According to detailed balance with unit sticking on r2SCAN+rVV10//rev-vdW-DF2, SiH₃OCH(CH₃)₂ adsorbed on C49 TiSi₂(021) with Si termination (a < c < b setting) (remark: the same calculation in rev-vdW-DF2 missed its lab check on binding energies) has a lg(k_des/s⁻¹) at T = 200 °C of 11.3, a lg(k_des/s⁻¹) at T = 300 °C of 12.3 and a lg(k_des/s⁻¹) at T = 400 °C of 12.9.

According to rev-vdW-DF2 on r2SCAN+rVV10 geometries, individual In atom on a free-standing 1H-WSe₂ membrane with a hole of one W atom and the six Se atoms bonded to it (remark: the same calculation in r2SCAN+rVV10 missed its lab check; the empty opening is metastable) has an E_b at the lowest-energy site, relative to the free atom (positive = bound) of 5.43 eV and a most favourable site energy, adatom on the perfect sheet taken as zero of -4.72 eV.

According to r2SCAN+rVV10, polar orthorhombic (Pca21) HfO2 with Ca on 6.25% of the cation sites and compensating vacancies on 3.12% of the O sites (stress-free, one quasi-random Hf30Ca2O62 cell, uniform polarization reversal with oxygen crossing the cation planes, through Pbcm) (remark: not checked against measurements) has a ΔE_sw (switching barrier) of 154.9 meV per formula unit, a ΔE between final and initial polarization states, E_final − E_initial, with dopants kept on their original sites of 0.0 meV per formula unit and a c-axis spontaneous polarization, half the polarization change on switching of 64.8 μC/cm².

At the scalar-relativistic MP2 level, an isolated pair of neutral K and Br atoms (lowest electronic state found, head-on collision, by centre-of-mass energy) (remark: not checked against measurements) shows a distance of closest approach at 1 eV of 1.975 Å, a distance of closest approach at 3 eV of 1.884 Å, a distance of closest approach at 10 eV of 1.680 Å, a distance of closest approach at 30 eV of 1.392 Å, a distance of closest approach at 100 eV of 1.063 Å and a distance of closest approach at 300 eV of 0.789 Å.

At the r2SCAN level, an O atom (bonded to 1 In, 1 Ga and 1 Zn; 2.99 Å from the defect) at an O vacancy (charge 0; the missing O was bonded to 2 In, 1 Ga and 1 Zn; nearest metals In at 1.4 Å, Ga at 1.6 Å, In at 2.5 Å, Zn at 2.6 Å and Ga at 3.7 Å) in amorphous In-Ga-Zn oxide (In:Ga:Zn = 1:3:2) (remark: such values missed their lab check; a learned potential made the glass) shows an electric quadrupole coupling constant C_Q of the O-17 nucleus of 5.39 MHz and an EFG asymmetry parameter η of 0.08.

At the transition-state theory on HSE06-D3(BJ)//r2SCAN+rVV10 level, the reaction [C2H3O2]* + MoO2(acac)2 → acac* + [C2H3O2]MoO2(acac) (MoO2(acac)2 = bis(acetylacetonato)dioxomolybdenum) at a full inhibitor layer of acetic acid (bound by AcOH + NH2* → C2H3O2* + NH3; 4.3 per nm²) on amorphous Si3N4 with 4.3 NH2 and 4.3 NH per nm² (1.16 nm² cell, gas at 10 Pa) (remark: not checked against measurements; a higher saddle may lie on the way; from a constrained structure, not a true saddle; its edge-sharing tetrahedra may be unusually reactive; one patch of a glass that a learned potential made; the slab has a lower form; with estimated vibrations) shows a log10 of the net rate per site in s⁻¹ at 150 °C, ignoring competing reactions of -32.4, a log10 of the net rate per site in s⁻¹ at 250 °C, ignoring competing reactions of -27.0 and a log10 of the net rate per site in s⁻¹ at 350 °C, ignoring competing reactions of -23.4.

According to HSE06 on r2SCAN+rVV10 geometries, rock salt AlN (variable-cell relaxation to zero stress) (remark: this method missed its lab check) has a calculated bandgap energy of 6.1 eV.

According to CCSD(T)//ωB97X-D3(BJ), F atom elimination from CrF₂ upon gas-phase electron capture to leave the CrF⁻ anion (remark: not checked against measurements) has a 0 K thermochemical threshold energy of 4.31 eV.

At the r2SCAN+rVV10//rev-vdW-DF2 level, the CH* adlayer on ε-TaN(101̄1) (N termination) (1.12 nm² surface supercell) (remark: not checked against measurements) shows an E_f per adsorbate at 10.7 nm⁻² (average, referenced to CH₄(g) and H₂(g)) of 1.88 eV.

According to HSE06 on r2SCAN geometries, an O atom (bonded to 3 In; 3.83 Å from the defect) at interstitial H (charge -1; as a hydroxyl; nearest metals In at 2.6 Å, In at 2.7 Å, In at 2.8 Å, In at 2.8 Å and In at 3.1 Å) in amorphous In₂O₃ (remark: such values missed their lab check; a learned potential made the glass; it may ionize in a larger cell; metals trap two of the electrons, and in HSE06 such forms are almost never as stable as charge +1; includes a lasting rearrangement of the glass) has an electric quadrupole coupling constant C_Q of the O-17 nucleus of 4.96 MHz.

According to HSE06, wurtzite Al0.75Sc0.25N with Mg on 8.33% of the cation sites and Hf on 8.33% of the cation sites (stress-free, one quasi-random Al28Sc12Hf4Mg4N48 cell) (remark: not checked against measurements) has an a-axis lattice constant of 3.300 Å and a lattice constant c of 4.990 Å.

According to ωB97M-V//ωB97X-D3(BJ), the gas-phase dissociative electron attachment e⁻ + SH(NMe2) → S(NMe2) + H⁻ (remark: not checked against measurements) has a 0 K thermochemical threshold energy of 2.16 eV.

According to HSE06, a Si dangling bond bonded to two O atoms and one Si atom near the interface between SiO₂ and Si(001) in model 2 (depth in a-SiO₂ = 0.9 Å, relative to interface 1) (remark: one site in one model; one charge is only metastable; the defect moves or rebonds away from this site; a nearby site is lower; a lower state of another sort isn't counted; this method missed its lab check; includes rebonding) has a 1D configuration coordinate offset ΔQ, charge states +1/-1 of 12.3 amu^½ Å.

At the ωB97M-V//ωB97X-D3(BJ) level, Cl atom elimination from ScCl₂(NCO) upon gas-phase electron capture to leave the ScCl(NCO)⁻ anion (remark: not checked against measurements) shows a 0 K thermochemical threshold energy of 3.52 eV.

According to transition-state theory on rev-vdW-DF2//r2SCAN+rVV10, the reaction [C4H12NSi]* + Ru(tmm)(CO)3 → [C4H12NSi]Ru(tmm)(CO)2* + CO (Ru(tmm)(CO)3 = tricarbonyl(trimethylenemethane)ruthenium) at a full inhibitor layer of bis(dimethylamino)dimethylsilane (bound by SiMe2(NMe2)2 + H* → SiC4H12N* + C2H7N; 1.9 per nm²), less one molecule per cell, on disordered RuO2 layer on Ru(0001), with 3.8 OH per nm² (a model of ruthenium's native oxide) (1.57 nm² cell, gas at 10 Pa) (remark: not checked against measurements; an unconfirmed saddle; its electronic state is in doubt; one patch of a glass that a learned potential made; with estimated vibrations) has a log10 k_fwd (k_fwd in s⁻¹, adsorbed reactant) at 250 °C of -6.5.

According to r2SCAN, Cl substituting for Mo at the coincidence interface of tetragonal MoSi2(110) with bcc Ta(110) (substituting on the most open Mo site, one solute atom per 1.06 nm², matched at 3:7 surface cells, rotated by 24.7°, Ta strained by 1.4% and -3.1%) (remark: not checked against measurements; an idealized interface, with no sites tried inside the Ta; an atom of the other material was displaced; the solute relaxes over 1 Å off that site) has a bulk-to-segregation-site energy difference for the solute, substitutional in bulk MoSi₂ as reference (negative = exothermic segregation) of -5.03 eV.

At the HSE06 level, a C atom occupying an O lattice site in α-aluminum oxide [R3̄c] (charge 0, spin 1, about C2 symmetry, nucleus: O with 4 Al at 1.85 to 1.98 Å, 2.72 Å from the atom with the most spin, mean of 2 alike) shows an a_iso(¹⁷O) of -5.31 MHz, an anisotropic ¹⁷O hyperfine coupling constant b (A∥ = a + 2b) of -2.68 MHz, a ¹⁷O quadrupole coupling constant of 2.58 MHz, an EFG asymmetry parameter η of 0.33, a spin density integrated over the atom's Voronoi cell of 0.030 electrons and a site-projected net spin of s character (PAW sphere) of 0.001 electrons.

According to ωB97M-V//ωB97X-D3(BJ), the bimolecular oxidative-addition reaction between Ni(CO)₃(g) and Si₂H₆(g) producing Ni(SiH₃)₂(CO)₃(g) has an Eckart transmission coefficient for the highest-energy transition state at 100 °C of 1, an Eckart transmission coefficient for the highest-energy transition state at 200 °C of 1, an Eckart transmission coefficient for the highest-energy transition state at 300 °C of 1 and an Eckart transmission coefficient for the highest-energy transition state at 400 °C of 1.

According to rev-vdW-DF2, AlCl2 adsorbed on Al-terminated γ-TiAl(110) has a Bader charge on the adsorbate (net) of -0.78 e, an adsorption-induced work function shift Δφ for a surface area of 1.37 nm² per adsorbate of 0.32 eV and a maximum harmonic vibrational wavenumber of the adsorbate of 411 1/cm.

At the B2GP-PLYP-D3(BJ)//ωB97X-D3(BJ) level, the gas-phase dissociative electron attachment e⁻ + CH2FCF2 → CH2=CF2 + F⁻ (parent molecule: 1,1,2-trifluoroethyl radical) (remark: not checked against measurements) shows a 0 K thermochemical threshold energy of -1.40 eV.

According to PW6B95-D3(BJ)//ωB97X-D3(BJ), the gas-phase ligand-exchange reaction Al(CH₃)₂Cl + SiCl₄ → Al(CH₃)Cl₂ + SiCl₃CH₃ (remark: not checked against measurements) has a 298 K activation enthalpy for the singlet channel measured from the separated-reactant asymptote of 77.7 kJ mol⁻¹.

According to ωB97X-D3(BJ), gaseous RuF2(NH2) (name: amidodifluororuthenium) (remark: a ground state's spin is unsure) has a Hirshfeld charge on Ru of 0.63 e, a Hirshfeld net atomic charge on each fluorine of -0.30 e, a net Hirshfeld charge on the amido (NH2) group of -0.01 e, a Hirshfeld spin density on Ru of 0.98, a Hirshfeld spin density on each fluorine atom of 0.01 and a Hirshfeld-integrated spin density on the amide (NH2) ligand of 0.01.

According to r2SCAN with HSE06 band edges, interstitial P in InAl7N8 [Cm] (an ordered alloy) (remark: a lower state may be missing; the host's gap may be too narrow) has a (+/0) level relative to the valence band maximum of 2.27 eV, a (+/0) level's depth below the conduction band minimum of 2.26 eV, a (0/−) level relative to the valence band maximum of 3.31 eV and a (0/−) level's depth below the conduction band minimum of 1.22 eV.

According to ωB97M-V/SMD//B3LYP-D4, the aqueous-phase reaction of H2O with SiH₂(OH)-Si(OH)₃ (Si cluster model) that breaks the Si-Si bond (microsolvated by 3 additional waters, in pure water, associative channel) (remark: this method missed its lab check) has an electronic energy ΔE of the product complex referenced to the free reactants of -172.3 kJ mol⁻¹.